{"formula": "WO2I* dissociation to WOI* + O* at the (110) surface of tungsten", "xc": "harmonic transition-state theory on RPBE//rev-vdW-DF2", "remark": "the saddle has no imaginary mode on a rigid slab", "log10 of the forward rate coefficient in s⁻¹ at 200 °C": 7.7, "log10 of the forward rate coefficient in s⁻¹ at 300 °C": 8.5, "log10 of the forward rate coefficient in s⁻¹ at 400 °C": 9.1, "log10 of the reverse rate coefficient in s⁻¹ per surface site at 300 °C, for unit coverages of the reacting species": -0.8}
{"formula": "reaction AlCpCl2* → AlCpCl* + Cl* on Al-terminated γ-TiAl(110)", "xc": "RPBE//rev-vdW-DF2", "activation barrier relative to the adsorbed reactant [eV]": 0.11, "saddle-point energy with respect to the gaseous reactant [eV]": -0.71}
{"formula": "amorphous In-Ga-Zn oxide (In:Ga:Zn = 4:1:1)", "case": "O atom (of a hydroxyl; neighbours Zn at 2.08 Å (which has 4 O), In at 2.17 Å (5 O), In at 2.31 Å (5 O); H at 1.009 Å; 1.01 Å from the defect) at interstitial H (charge +1; as a hydroxyl; nearest metals Zn at 2.4 Å, In at 2.5 Å, In at 2.6 Å, In at 2.7 Å and In at 2.7 Å), 1 eV broadening, energy scale calibrated to ZnO's measured peak", "xc": "r²SCAN with a full core hole", "remark": "such values missed their lab check; a learned potential made the glass", "onset energy of the oxygen K-edge NEXAFS spectrum at the 0.25 Mb level [eV]": 532.80, "E_centroid (O K-edge XAS, 528–548 eV) [eV]": 539.57, "O K-edge NEXAFS peak position (1st of 2) [eV]": 534.8, "energy of the 2nd of 2 maxima in the oxygen K-edge X-ray absorption spectrum [eV]": 539.0}
{"formula": "reaction HfBr2(g) → HfBr(g) + Br(g)", "xc": "CCSD(T)//ωB97X-D3(BJ)", "remark": "not checked against measurements; includes a large, rough spin-orbit shift", "D_0 [eV]": 4.50}
{"formula": "Ru(0001) surface with a 1/4 ML p(2×2) oxygen adlayer in hcp hollow sites", "case": "C atom (bonded to 2 O and C) of intact adsorbed CF3COOH, surface concentration Γ = 0.99 nm⁻²", "xc": "PBEsol ΔSCF on r²SCAN+rVV10 geometries", "remark": "not checked against measurements", "binding-energy shift ΔEB of the C 1s level from that of C bound to 2 O and one C in gaseous CF3COOH after addition of the adsorbate-free surface's work function φ [eV]": -3.38}
{"formula": "c-BN", "case": "O on the N site, spin magnetic moments of 1 and 0 μB in charge states 0 and -1, respectively", "xc": "r²SCAN + one-dimensional multiphonon theory with HSE06 coupling", "remark": "one charge is never the lowest (negative U); such values missed their lab check badly, and real capture can be far faster", "σn (direct multiphonon, 300 K, q = 0) [cm²]": 6.7e-20}
{"formula": "the gas-phase dissociative ionization e⁻ + SiEt(NMe2) → Si(NMe2)⁺ + C2H5 + 2 e⁻", "xc": "r²SCAN-D4//ωB97X-D3(BJ)", "remark": "not checked against measurements", "reaction threshold energy from thermochemistry at 0 K [eV]": 9.17}
{"formula": "Os grown pseudomorphically on Au(100)", "case": "1 atomic layer", "xc": "r²SCAN+rVV10", "work function [eV]": 5.16, "nearest-neighbor distance from the first layer to substrate Au [Å]": 2.79, "Bader atomic charge averaged over the first layer [e]": 0.13, "magnitude of the Hirshfeld spin population N↑ − N↓ per atom in the top layer [Bohr magnetons]": 2.07, "d-band center (εd) of the topmost layer relative to EF [eV]": -1.10}
{"formula": "dissociative electron capture by In(SH) to form In + SH⁻ in the gas phase", "xc": "B2GP-PLYP-D3(BJ)//ωB97X-D3(BJ)", "remark": "not checked against measurements", "reaction threshold energy from thermochemistry at 0 K [eV]": 1.06}
{"formula": "gaseous Ta(NtBu)(NEtMe)2", "case": "name: (tert-butylimido)bis(ethylmethylamido)tantalum", "xc": "ωB97M-V//ωB97X-D3(BJ)", "Ta 5d AO contribution to the ionized MO (vertical ionization) [%]": 64, "Ta 6s AO contribution to the ionized MO (vertical ionization) [%]": 30, "RMS radius of the vertically ionized orbital [Å]": 1.6}
{"formula": "α-cristobalite SiO2(101) with 4.9 single silanols per nm²", "case": "surface O atom (bonded to H and Si, and to Hf of the adsorbate; 0.3 Å below the adsorbate-free surface's top heavy atom; one of 2 alike) beside intact adsorbed Hf(OMe)4, coverage 0.61 per nm²", "xc": "PBEsol ΔSCF on r²SCAN+rVV10 geometries", "remark": "its lab check passed, but had no case like this", "O 1s BE (vs. E_vac of the adsorbate-free surface, one-point calibration to experiment) [eV]": 539.08, "binding energy offset of the oxygen 1s photoemission peak from the substrate's own peak [eV]": 1.13}
{"formula": "isolated H⁰–Zr⁰ atom pair", "case": "lowest-lying state found, classical elastic scattering, repulsive part of the interaction, vs. relative kinetic energy", "xc": "scalar-relativistic ωB97M-V", "remark": "not checked against measurements", "transport cross-section σtr at E = 100 eV [Å²]": 1.11, "transport cross-section σtr at E = 300 eV [Å²]": 0.501, "transport cross-section σtr at E = 1000 eV [Å²]": 0.165, "transport cross-section σtr at E = 3000 eV [Å²]": 0.0519}
{"formula": "isolated C⁰–Sr⁰ atom pair", "case": "lowest-energy state found, zero impact parameter, as a function of c.m. collision energy", "xc": "scalar-relativistic MP2", "remark": "not checked against measurements", "distance of closest approach at 1000 eV [Å]": 0.3931, "distance of closest approach at 3000 eV [Å]": 0.2454}
{"formula": "near-interface O vacancy in Al2O3/GaN(0001)", "case": "interface 2 between GaN (N face, (000-1)) and amorphous Al2O3, 1.1 Å into the Al2O3, 3 Al nearest neighbours, EF at VBM (GaN), with respect to O2 molecules", "xc": "r2SCAN", "remark": "one site in one model; a nearby site is lower; a lower state of another sort isn't counted; a lower structure may be missing; not checked against measurements", "formation energy for a defect charge of +2 [eV]": 4.63}
{"formula": "InGaZnO4", "sg": "P2/m", "case": "Si–Li defect pair (Si_Ga–Li_Zn), Ga and Zn ordered in rows, charge +1, spin 1/2, about C1 symmetry, nucleus: Li with 4 O at 1.92 to 2.11 Å, part of the defect, 2.02 Å from the atom with the most spin", "xc": "HSE06", "a_iso(⁷Li) [MHz]": -3.02, "b(⁷Li) in A∥ = a + 2b [MHz]": 2.56, "⁷Li quadrupolar coupling constant CQ [MHz]": 0.14, "integrated spin magnetization in the atom's Voronoi volume [electrons]": -0.005, "spin-up minus spin-down p occupation in the atom's PAW sphere [electrons]": -0.001}
{"formula": "gaseous Ir(NMe2)⁻", "case": "doublet, anion of: (dimethylamido)iridium", "xc": "ωB97X-D3(BJ)", "Hirshfeld charge on Ir [e]": -0.57, "sum of Hirshfeld atomic charges in the dimethylamido ligand [e]": -0.43, "Hirshfeld spin population on the Ir atom": 0.96, "Hirshfeld spin on the dimethylamide ligand": 0.03}
{"formula": "gas-phase reaction AuMe3(PH3) → AuMe3 + PH3", "xc": "r²SCAN-D4//PBE0-D3(BJ)", "remark": "this method missed its lab check", "bond dissociation enthalpy, ΔH_298 [kJ mol⁻¹]": 119.9}
{"formula": "CH3* dissociation to CH2* + H* on the RhAl(110) surface exposing both Al and Rh", "xc": "rev-vdW-DF2", "remark": "this method missed its lab check", "activation barrier relative to the adsorbed reactant [eV]": 0.64}
{"formula": "RuSi", "sg": "Pm-3m", "case": "(110) facet, 16.5 Å thick slab, relaxed (1×1) surface cell, cleaved between planes 2.06 Å apart, both surfaces terminated by Ru and Si, Si atom 2.07 Å below the topmost atom", "xc": "r2SCAN", "z − z_bulk (z along the outward surface normal) [Å]": 0.05, "magnitude of the lateral shift from the unrelaxed bulk position [Å]": 0.00, "q_Bader [e]": 1.00, "minimum Si-Ru distance [Å]": 2.41}
{"formula": "the reaction SiH3* → SiH2* + H* on Cu(111)", "xc": "harmonic transition-state theory on RPBE//rev-vdW-DF2", "log10 of the forward rate coefficient in s⁻¹ at 200 °C": 7.8, "log10 of the forward rate coefficient in s⁻¹ at 300 °C": 8.6, "log10 of the forward rate coefficient in s⁻¹ at 400 °C": 9.2, "log10 of the reverse rate coefficient in s⁻¹ per surface site at 300 °C, for unit coverages of the reacting species": 10.7}
{"formula": "OH on HfN(100) with mixed Hf/N termination", "case": "slab cell with a surface area of 1.03 nm²", "xc": "r²SCAN+rVV10//rev-vdW-DF2", "remark": "not checked against measurements; the program warned about an electronic state", "mean formation energy per adsorbate at 1.0 per nm², against H2O(g) and H2(g) [eV]": -1.98, "mean formation energy per adsorbate at 3.9 per nm², against H2O(g) and H2(g) [eV]": -2.11, "mean formation energy per adsorbate at 5.8 per nm², against H2O(g) and H2(g) [eV]": -2.10, "mean formation energy per adsorbate at 7.8 per nm², against H2O(g) and H2(g) [eV]": -2.10, "mean formation energy per adsorbate at 9.7 per nm², against H2O(g) and H2(g) [eV]": -2.08, "mean formation energy per adsorbate at 11.7 per nm², against H2O(g) and H2(g) [eV]": -1.99}
{"formula": "dissociation of gaseous WO2Br2⁺ into WO2Br and Br⁺", "xc": "ωB97M-V//ωB97X-D3(BJ)", "remark": "not checked against measurements", "dissociation energy D_0 [eV]": 4.24}
{"formula": "gas-phase protolysis MoCp(CO)2(NO) + HCOOH → Mo(HCOO)(CO)2(NO) + CpH", "xc": "PBE0-D3(BJ)//ωB97X-D3(BJ)", "remark": "the same calculation in ωB97M-V missed its lab check on transition metals' reaction enthalpies", "ΔH of reaction at 298 K [kJ mol⁻¹]": 97.8}
{"formula": "CoCp(CO)2 adsorbed on Co/Si-terminated CoSi(100)", "xc": "rev-vdW-DF2", "remark": "this method missed its lab check", "E_ads (negative if bound) [eV]": -2.22, "E_f (vs. Co(s), CH4(g), H2O(g), H2(g)) [eV]": 7.53}